According to DFT-r2SCAN, TiPtIn (P6̄2m, #189) has an enthalpy of formation of -0.69 eV per atom.

According to DFT-HSE06, Ag₃Zn₃Ga₂ (C2/m, #12) (remark: doubtful: it includes the strain energy of another functional's geometry) has an enthalpy of formation of -0.01 eV per atom.

According to N12, a sheet of Sc2Bi2Sb2Te9 (Cm) (1 layer) (remark: doubtful: it includes the strain energy of another functional's geometry) has an enthalpy of formation of -0.47 eV per atom.

At the MACE-MPA-0 (machine-learned potential) level, Sc₄InGeC₂ (P6̄m2, #187) shows an enthalpy of formation of -0.63 eV per atom.

At the PET-OMat-S (machine-learned potential) level, ScInZnSe₃ (Cmcm, #63) shows an enthalpy of formation of -1.00 eV per atom.

According to MACE-MPA-0 (machine-learned potential), Y3NpH8 (Pm-3m) (remark: not the ground state) has an enthalpy of formation of -0.62 eV per atom.

At the DFT-PBEsol level, La₅YC₃Se₃ (Cm, #8) shows an enthalpy of formation of -1.02 eV per atom.

According to DFT-PBEsol, BeZnCuGaS₄ (I4̄, #82) has an enthalpy of formation of -0.78 eV per atom.

At the PET-OMAD-S (machine-learned potential) level, LiSn₃BiTe₅ (R3m, #160) shows an enthalpy of formation of -0.38 eV per atom.

According to MACE-MPA-0 (machine-learned potential), MoGe₂ (P6₂22, #180) has an enthalpy of formation of -0.13 eV per atom.

According to r2SCAN+SOC, Cs2CaZn2Se4 (C2/m) has an enthalpy of formation of -1.41 eV per atom.

According to r2SCAN+rVV10, Ti₂Fe₃As₂ (R3m, #160) has an enthalpy of formation of -0.41 eV per atom.

According to r2SCAN+rVV10, Ba₂SrSn₂Sb₄ (C2/m, #12) has an enthalpy of formation of -0.80 eV per atom.

According to DFT-HSE06, BaSr₂V₃O₉ (P3̄m1, #164) (remark: doubtful: it includes the strain energy of another functional's geometry) has an enthalpy of formation of -2.74 eV per atom.

At the PET-OMAD-S (machine-learned potential) level, TaTi₃Cu₃ (P6mm, #183) shows an enthalpy of formation of -0.07 eV per atom.

According to DFT-HSE06, Al₄N₂AsP (Cc, #9) (remark: doubtful: it includes the strain energy of another functional's geometry) has an enthalpy of formation of -0.78 eV per atom.

According to DFT-HSE06, La₃PtCu (C2/m, #12) (remark: doubtful: it includes the strain energy of another functional's geometry) has an enthalpy of formation of -0.57 eV per atom.

According to DFT-r2SCAN, Zr₈N₈Te₃Se (Imm2, #44) has an enthalpy of formation of -1.75 eV per atom.

According to DFT-PBEsol, Zr₄RuAlC₂ (P6̄m2, #187) has an enthalpy of formation of -0.60 eV per atom.

According to r2SCAN+rVV10, NaLiMnI₃Br (P1, #1) has an enthalpy of formation of -1.41 eV per atom.

According to mBEEF, LaNi₂Zn₅ (Immm, #71) (remark: doubtful: it includes the strain energy of another functional's geometry) has an enthalpy of formation of -0.30 eV per atom.

According to r2SCAN+SOC, LaRhPdP2 (P4/nmm) has an enthalpy of formation of -1.21 eV per atom.

According to DFT-PBEsol, Cd₃HgSe₄ (Amm2, #38) has an enthalpy of formation of -0.47 eV per atom.

According to DFT-PBEsol, Fe₄Pt₅Ni (P4/mmm, #123) has an enthalpy of formation of -0.18 eV per atom.